| compound | space group | case | functional | calculated smallest valence-to-conduction band gap at the same k-point [eV] |
|---|---|---|---|---|
| InGa₂AlP₄ | Pm, monoclinic | - | GW (G0W0@PBEsol) | 1.937 |
| LiZnPS4 | I-4 | at 2 GPa | DFT (PBE) | 2.970 |